We ran r2SCAN+U on tetragonal NiIr2O6 (P42/mnm, tetragonal) and found that its average volume of nickel atoms by Bader partitioning is 8.1 Å3, its average volume of iridium atoms by Bader partitioning is 11.4 Å3 and its average volume of oxygen atoms by Bader partitioning is 10.4 Å3. We ran r2SCAN meta-GGA on BaSrBi2O6 (P21) and found that its shear modulus G is 50.5 GPa, its E-modulus is 132 GPa, its Poisson coefficient is 0.31, its mass density is 7.63 g/cm³, its B is 113 GPa and its universal anisotropy factor AU is 0.14. We ran r2SCAN+rVV10 on SrMgAsI (R-3m) and found that its mn* parallel to the (001) plane is 0.31 m_0 and its electron m* (∥ c) is 2.9 m_0. We ran r2SCAN+U on rhombohedral Rb2Cu3RhF12 (R-3m, rhombohedral) and found that its distance to the convex hull is 21 meV atom⁻¹ and its mass density is 4.10 g/cm³. When orthorhombic CaNi6Ga6 (Immm, orthorhombic) is calculated with r2SCAN meta-GGA, the average volume of calcium atoms by Bader partitioning is 11.8 Å3, the average volume of nickel atoms by Bader partitioning is 12.8 Å3 and the average volume of gallium atoms by Bader partitioning is 14.3 Å3. We ran r2SCAN+rVV10 on monoclinic K3YNp2Te6 (C2/m, monoclinic) and found that its ⟨q_Bader⟩(K) is 0.79 e, its ⟨q_Bader⟩(Y) is 1.88 e, its ⟨q_Bader⟩(Np) is 1.69 e and its ⟨q_Bader⟩(Te) is -1.27 e. We ran r2SCAN meta-GGA on Ta6Mo (I4/mmm) and found that its nearest-neighbour bond length d(Ta–Mo) is 2.79 Å and its Ta–Ta nearest-neighbor distance is 2.85 Å. When tetragonal Hf2Nb2Rh (I4/mmm, tetragonal) is calculated with r2SCAN meta-GGA, the Nb–Nb nearest-neighbor distance is 2.78 Å and the nearest-neighbour bond length d(Hf–Rh) is 2.84 Å. When orthorhombic Ca2GeSi (Amm2, orthorhombic) is calculated with r2SCAN meta-GGA, the bulk modulus K is 54 GPa. We ran r2SCAN meta-GGA on monoclinic CmAsO3 (P21/m, monoclinic) and found that its As 4p orbital occupancy per atom is 1.7, its occupied As 4p band centre relative to the VBM is -4.32 eV, its O 2p orbital occupancy per atom is 4.9 and its occupied O 2p band centre relative to the VBM is -3.24 eV. We ran r2SCAN meta-GGA on trigonal Rb3Na2HgF9 (P-3m1, trigonal) and found that its μ0M is 0.092 T and its spin polarisation at the Fermi level is -99 %. When BaCu2Zn3 (Cmcm) is calculated with r2SCAN meta-GGA, the real permittivity ε′ at 633 nm is -10 and the ε″(633 nm) is 14.